Simulation summary

crystal; system; theory; remark; result
Si(100)-(2×1), with one F on each dimer atom; etch step (*Si)2(*SiF)SiF + H2O(g) → (*Si)2(*SiF)Si(OH) + HF(g) (H2O replacing F), 1.18 nm² cell; HSE06-D3(BJ)//r2SCAN+rVV10; r2SCAN+rVV10 missed its lab check on barriers; "forward barrier from the adsorbed state 1.17 eV; TS energy relative to isolated reactants 0.65 eV; E(TS) − E(adsorbed products) 0.86 eV"
hydroxylated (101) surface of α-cristobalite SiO2, 4.9 OH nm⁻², all single silanols; reaction O-H* + SiMe3(NEt2) → O-SiMe3* + HNEt2 (first ligand exchange), cell cross-section 1.63 nm² parallel to the surface; rev-vdW-DF2//r2SCAN+rVV10; "r2SCAN+rVV10 missed its lab check on barriers; the saddle covers only part of the step"; "E_a (relative to the adsorbed state) 0.69 eV; E_TS relative to separated reactants -0.24 eV; reverse activation barrier measured from the adsorbed final state 1.08 eV; ΔE‡_overall, largest rise from any state to a subsequent one, desorption step included 0.69 eV"